[DFT (r2SCAN)] zinc blende ZnS (F4̄3m, No. 216), Cu(Zn), total spin moment of 1 μB in the 0 charge state and 0 μB in the -1 charge state (remark: such values missed their lab check): photoluminescence linewidth at 0 K for recombination of a conduction-band electron with the defect in charge state 0 = 0.18 eV, emission linewidth at 0 K for hole capture by the -1 charge state = 0.17 eV
[r2SCAN molecular dynamics] Cl-substituted a-HfO₂ that started with 6.7 OH per nm², with 6.7 Cl per nm² replacing OH, recoil ejection of HfCl4 from the surface, collective outward surface-normal recoil of 11.8 eV on HfCl₄ with its co-shared ligands, 2 Hf-O and 4 Cl-Hf substrate bonds, Hf 2.37 Å below the highest atom, 1.19 nm² cell, 0 K, one trajectory (remark: a learned potential made the glass): normal translational energy of HfCl₄ at t = 305.03 fs = 0.61 eV
[ωB97M-V//ωB97X-D3(BJ)] the gas-phase oxidative addition IrCp + HI → IrHCpI (remark: this method missed its lab check on transition metals' reaction enthalpies; strong spin-orbit coupling is left out): 298 K reaction enthalpy = -368.2 kJ mol⁻¹, reaction Gibbs energy Δ_rG at 100 °C and 1 bar = -305.2 kJ mol⁻¹, reaction Gibbs energy Δ_rG at 200 °C and 1 bar = -287.9 kJ mol⁻¹, reaction Gibbs energy Δ_rG at 300 °C and 1 bar = -270.6 kJ mol⁻¹, reaction Gibbs energy Δ_rG at 400 °C and 1 bar = -253.4 kJ mol⁻¹
[HSE06 on r2SCAN geometries] amorphous In-Ga-Zn oxide (In:Ga:Zn = 1:2:1), O atom (bonded to 3 In; 2.99 Å from the defect) at interstitial H (charge +1; as a hydroxyl; nearest metals Ga at 2.4 Å, Ga at 2.5 Å, Zn at 2.9 Å, In at 3.1 Å and Ga at 3.2 Å) (remark: such values missed their lab check; a learned potential made the glass; the sign means little, as η is near 1): ¹⁷O quadrupole coupling constant (C_Q) = -4.50 MHz
[ωB97M-V//r2SCAN+rVV10] H₂O₂ on a fluorinated bixbyite Y₂O₃(111) slab with 3.1 F in bridging sites per nm², molecularly adsorbed at 0.52 per nm² (remark: not checked against measurements; at best metastable, as a reacted form is lower in r2SCAN+rVV10): adsorption energy (negative if bound) = -1.29 eV
[hybrid DFT (HSE06)] alpha-Al2O3 (R-3c), interstitial Fe, charge +3, 1 unpaired electron: nearest-neighbor Fe–O distance (6 O atoms) = 1.89 Å, stretching force constant between iron and each of its 6 nearest oxygen atoms = 11.5 eV/Å², nearest-neighbor Fe–Al distance (2 Al atoms) = 2.27 Å, stretching force constant between iron and each of its 2 nearest aluminum atoms = 10.4 eV/Å²
[HSE06 ΔSCF on r2SCAN+rVV10 geometries] (001)-oriented anatase TiO₂ after surface hydroxylation (4.7 × 10¹⁴ terminal OH groups/cm²), surface Ti atom (bonded to 6 O; 1.5 Å below the adsorbate-free surface's top heavy atom) beside intact adsorbed SiH2Cl2, coverage 0.78 × 10¹⁴ cm⁻² (remark: its lab check passed, but had no case like this; the real surface's full reconstruction is left out; partly dissociated, with a bond stretched by over 18%; less sure for a transition metal in a compound): Ti 2p3/2 core-level shift with respect to the substrate line = -0.20 eV
[a mean-field microkinetic model on RPBE//rev-vdW-DF2 (worse than guessing on published processes)] thermal ALD, film: Mo₅Si₃, starting surface: Mo₅Si₃(110), Si-terminated, pulse sequence: MoBr₄, SiH₂I₂, doses: 10 Pa for 2 s then 100 Pa for 10 s, with 5 s purges (remark: this model missed its lab check; growth from the precursor alone may be false; some by-products' volatility is assumed; self-limited growth, off the film's composition): net Mo deposition per ALD cycle at 300 °C = 1.2 atoms/nm², net Si deposition per ALD cycle at 300 °C = 2.3 atoms/nm²
[r2SCAN+rVV10] α-cristobalite SiO2(101) with 4.9 single silanols per nm², band of the O-H stretch of weakly hydrogen-bonded OH bonded to Si (one mode per cell) at the reacting site before the step O-Hf(C5H5)(OH)2* + H2O → O-Hf(OH)3* + CpH (earlier: HfCp(NMe2)3 binds at O-H and loses NMe2 as HNMe2, then H2O replaces the grafted group's NMe2 with OH, releasing HNMe2 (twice)), 1.6 nm² cell (remark: not checked against measurements): per-cell infrared absorption intensity for light polarized normal to the surface = 9.5 km/mol
[hybrid DFT (HSE06)] β-gallium oxide, nearest-neighbor Li(Ga)–Zr(Ga) pair, ground-state configuration in each charge state (remark: the supercell may bias an open shell's anisotropy; its two charges lie on unlike sites or axes; not checked against measurements): ε(+1/0) − E_VBM at ΔV/V = -1.5% (hydrostatic) = 0.767 eV, ε(+1/0) − E_VBM at ΔV/V = +1.5% (hydrostatic) = 0.831 eV, (+1/0) charge transition level above the VBM at -2% biaxial strain in the (001) plane = 0.799 eV, (+1/0) charge transition level above the VBM at +2% biaxial strain in the (001) plane = 0.711 eV, (+1/0) charge transition level above the VBM at -1% strain under uniaxial stress along [100] = 0.807 eV, (+1/0) charge transition level above the VBM at +1% strain under uniaxial stress along [100] = 0.794 eV
[hybrid DFT (HSE06)] interstitial O near the interface of SiO2 on the polar faces of 4H-SiC, 0.3 Å into the 4H-SiC from interface 1, the Si face, (0001), of 4H-SiC against SiO2, bonded to 1 C + 1 Si at charge 0, bonded to 4 Si at charge -2 (remark: one site in one model; one charge is only metastable; its depth differs with its charge; this method missed its lab check; includes rebonding): ΔQ between the relaxed geometries of charge states 0 and -1 = 17.4 amu^½ Å
[HSE06 on r2SCAN geometries] a-In-Zn-O (cation ratio In:Zn = 2:1), O atom (bonded to 3 In and 1 Zn; to 2 In and 1 Zn without the defect; 3.61 Å from the defect) at an O vacancy holding two H (charge +2; as one H on metal and a hydroxyl; the missing O was bonded to 2 In and 2 Zn; nearest metals Zn at 2.2 Å, In at 2.2 Å, Zn at 2.3 Å, In at 2.6 Å and In at 2.9 Å) (remark: such values missed their lab check; a learned potential made the glass; includes a lasting rearrangement of the glass): ¹⁷O quadrupole coupling constant (C_Q) = 3.60 MHz
[PBEsol on r2SCAN+rVV10 geometries] MFM capacitor of tetragonal (P4mm) PbZr₀.₅Ti₀.₅O₃ (001) with its TiN(001) top and bottom electrodes shorted, 16 cation planes thick, ending in (Zr,Ti)O2 below and PbO above, ordered alloy, rock-salt TiN strained to fit the film, abrupt single-domain model, at the bottom electrode (remark: the same calculation in r2SCAN+rVV10 missed its lab check; the electrode is strained by up to 5.5%; sensitive to spin; a band edge may be pinned at the Fermi level; carriers spilled into the film in r2SCAN+rVV10, so barriers and fields reflect a pinned band edge, not the interface; electrons in the film probably pin an interface's barrier; includes any change in the interface's bonding): n-type SBH difference between polarization states (away from minus toward the electrode) = 0.53 eV
[transition-state theory with Eckart tunneling on r2SCAN-D4//ωB97X-D3(BJ)] gas-phase ligand-transfer reaction leading from NbBr₅ + Al(N(CH₃)₂)3 to Nb(N(CH₃)₂)Br₄ + Al(N(CH₃)₂)2Br (remark: not checked against measurements; in ωB97M-V at 300 °C it's limited by collisions, so only an upper bound; overstated, as the saddle lies below the reactants): log₁₀[k_∞(100 °C)/(cm³ molec⁻¹ s⁻¹)] = -9.7, log₁₀[k_∞(200 °C)/(cm³ molec⁻¹ s⁻¹)] = -9.7, log₁₀[k_∞(300 °C)/(cm³ molec⁻¹ s⁻¹)] = -9.8, log₁₀[k_∞(400 °C)/(cm³ molec⁻¹ s⁻¹)] = -10.6
[DFT (r2SCAN)] tantalum nitride (TaN) (Fm3̄m, No. 225), free-standing wire, 0.99 nm across and running along [100],, 32 atoms/cell, cell formula Ta₁₆N₁₆ (remark: magnetic here, unlike the bulk, perhaps spuriously; functionals differ widely on its moments): largest atomic moment, m_max = 0.14 μ_B, minimum local magnetic moment (negative if antiparallel to the largest) = -0.03 μ_B, Σμ_i over all atoms in the 32-atom cell = 1.59 μ_B
[DFT (r2SCAN)] Cu(111)/Si-terminated 3C-SiC(111) coincidence interface containing B, one solute atom per 0.72 nm², with SiC strained -1.4% and -1.4% to fit a 13:9 surface-cell match at 13.9° rotation (remark: not checked against measurements; an idealized interface, with no sites tried inside the SiC; the conductor would break within itself first; includes a transfer of charge that parted faces wouldn't have): free surface segregation energy, bulk Cu interstitial site → SiC fracture surface (negative when surface-bound) = -2.30 eV
[RPBE//r2SCAN+rVV10] β-ZrF4(100) with one added ZrF4 unit, reaction ZrBr3* + F* + HBr(g) → ZrBr4* + HF(g) at the added Zr atom (originally bonded to 6 F), 1.54 nm² cell (remark: not checked against measurements; a state may be metastable): reaction energy of the ligand's uptake = 0.07 eV
[PBEsol ΔSCF on r2SCAN geometries] 4H-silicon carbide, nearest-neighbor Cl(C)–Mg(Si) pair, 4H polytype, charge +1, on the C site with 4 Si at 1.89 Å and the Si site with 4 C at 1.89 to 1.90 Å, atom: Cl with 3 Si at 2.24 to 2.31 Å and 1 Mg at 2.33 Å, part of the defect (remark: such values missed their lab check, which had only other elements): Cl 2p core-level shift with respect to Cl_C in the +3 charge state = -0.89 eV
[HSE06 ΔSCF on r2SCAN geometries] a-Ga-Zn-O (cation ratio Ga:Zn = 1:2), O atom (neighbours Ga at 1.85 Å (which has 4 O), Ga at 1.90 Å (4 O), Zn at 1.94 Å (4 O); 2.88 Å from the defect) at an O vacancy (charge +2; the missing O was bonded to 1 Ga and 3 Zn; nearest metals Zn at 2.1 Å, Ga at 2.3 Å, Zn at 2.5 Å, Zn at 2.7 Å and Zn at 2.9 Å) (remark: not checked against measurements; a learned potential made the glass; includes a lasting rearrangement of the glass; without the cell's charged background, about 0.2 eV higher per unit of positive charge): O 1s binding energy relative to the average for oxygen in the defect-free film = 0.88 eV
[HSE06 on r2SCAN geometries] zinc-blende SiC (3C, F-43m) with 3.12% Zn substitution on the C sublattice (1.5×10²¹ dopants/cm³), periodically doped with neutral impurities, r2SCAN cell parameters from before doping, excluding SOC (remark: not checked against measurements): doped-to-pristine valence band velocity ratio with band folding removed, at the level reached by one hole per dopant = 0.92, spectral weight kept by the valence band after unfolding, at the nominal E_F for one hole per dopant = 72 %, fraction of valence-band states on Zn at the Fermi energy set by one hole per dopant = 0.8 %, undoped valence-band weight on the to-be-substituted atom at E_F for a hole density equal to the dopant density = 2.3 %
[DFT (r2SCAN)] In at the Σ5 symmetric tilt grain boundary on the (210) plane with [001] tilt axis in fcc Ir, Ir substitutional site, 1.9 Å off the boundary plane, 1 solute/0.83 nm² (remark: this method missed its lab check): segregation energy from substitutional solution in bulk iridium (negative when the solute is bound) = -0.73 eV
[hybrid DFT (HSE06)] tetragonal lead titanate, Re(Ti): highest stable charge state = 3 e, lowest stable charge state q = 0.00 e
[r2SCAN on HSE06 geometries] wurtzite aluminum nitride (P6₃mc, No. 186), Tc(Al), charge +1, spin 1/2, about Cs symmetry, nucleus: Tc with 4 N at 1.90 to 2.07 Å, part of the defect and with the most spin (remark: transition-metal guests' couplings missed their lab check; the orbital term is left out, and may be large): A_iso(⁹⁹Tc) = -274 MHz, ⁹⁹Tc dipolar hyperfine constant b (A∥ = a + 2b) = 97.1 MHz
[r2SCAN+rVV10] (In, Mo) co-doped anatase TiO₂ (2 In_Ti + 1 Mo_Ti in 16 f.u.), most stable configuration found, fully relaxed cell, C2 symmetry (remark: not checked against measurements): effective co-ordination number of indium = 5.9, maximum deviation of indium from its ideal crystallographic position = 0.02 Å, average Mo–ligand bond length = 1.884 Å, shortest Mo bond length = 1.846 Å, effective co-ordination number of molybdenum = 5.5, maximum deviation of molybdenum from its ideal crystallographic position = 0.00 Å
[r2SCAN on HSE06 geometries] carbon (C) (Fd3̄m, No. 227), In(C), charge 0, spin 1/2, about C3v symmetry, nucleus: C with 3 C at 1.49 to 1.51 Å and 1 In at 1.89 Å, 3.11 Å from the atom with the most spin, mean of 3 alike: N↑ − N↓ in the atom's Voronoi cell = 0.040 electrons
[hybrid DFT (HSE06)] Zn₄SeS₃ (P4̄3m, No. 215), Ta(Zn), atomically ordered alloy: photoluminescence linewidth at room temperature for recombination of a conduction-band electron with the defect in charge state +2 = 0.32 eV
[RPBE] boron arsenide (BAs) (F4̄3m, No. 216), (110) biaxial tension, equal in-plane strains, zero out-of-plane normal stress: mean in-plane Cauchy stress at a biaxial strain of 12% = 22.5 GPa, mean in-plane Cauchy stress at a biaxial strain of 14% = 23.4 GPa, mean in-plane Cauchy stress at a biaxial strain of 16% = 23.7 GPa, mean in-plane Cauchy stress at a biaxial strain of 18% = 23.3 GPa, mean in-plane Cauchy stress at a biaxial strain of 20% = 22.3 GPa
[RPBE//rev-vdW-DF2] the reaction cyclo[CH(O)CH2CH2CHCHCH2CH2CH]* + O* → cyclo[C(O)CH2CH2CHCHCH2CH2CH]* + OH* on Pt(111): E_a relative to separately adsorbed reactants = 1.43 eV
[r2SCAN+rVV10] polar orthorhombic (Pca21) Hf0.5Zr0.5O2 with Tm on 12.5% of the cation sites and compensating vacancies on 3.12% of the O sites, stress-free, one quasi-random Hf14Zr14Tm4O62 cell, uniform polarization reversal with oxygen crossing the cation planes, through Pbcm (remark: not checked against measurements): energy barrier for polarization reversal = 169.1 meV per formula unit, end-point energy difference of the switching path (final minus initial) at fixed dopant arrangement = 19.9 meV per formula unit, spontaneous polarization P_s (half the switched charge along c) = 70.5 μC/cm²
[optB86b-vdW on r2SCAN geometries] tungsten carbide (WC) (P6̄m2, No. 187), Rhᵢ migration (remark: not checked against measurements): migration barrier within the (001) plane = 1.05 eV, upper bound on the migration barrier for three-dimensional diffusion = 3.66 eV, transition-state solution energy of Rh, highest saddle, vs. elemental bulk Rh = 11.59 eV
[r2SCAN ΔSCF on r2SCAN+rVV10 geometries] clean Si(111)(2×2), adatom–rest-atom model, Cl atom (bonded to Hf; Cl-Hf 2.30 Å) of intact adsorbed HfCl4, coverage 0.65 × 10¹⁴ cm⁻² (remark: not checked against measurements; the real surface's full reconstruction is left out; partly dissociated, with a bond stretched by over 18%; at best metastable, as a reacted form is lower): Cl 2p3/2 binding energy shift relative to Cl bonded to Hf in gas-phase HfCl₄ = -2.00 eV, Cl 2p3/2 CLS in the initial-state approximation, relative to Cl bonded to Hf in isolated HfCl₄ molecules = -0.37 eV, final-state term of ΔBE(Cl 2p3/2) vs. gas-phase HfCl₄ (reference Cl bonded to Hf) = -1.63 eV
[transition-state theory with Eckart tunneling on ωB97M-V//ωB97X-D3(BJ)] reaction of RuCl₂(CO)₃ with HI to form RuClI(CO)₃ and HCl in the gas phase (remark: this method missed its lab check on rates; in ωB97M-V at 300 °C it's limited by collisions, so only an upper bound; overstated, as the saddle lies below the reactants): log₁₀[k_∞(100 °C)/(cm³ molec⁻¹ s⁻¹)] = -9.6, log₁₀[k_∞(200 °C)/(cm³ molec⁻¹ s⁻¹)] = -9.6, log₁₀[k_∞(300 °C)/(cm³ molec⁻¹ s⁻¹)] = -9.5, log₁₀[k_∞(400 °C)/(cm³ molec⁻¹ s⁻¹)] = -9.5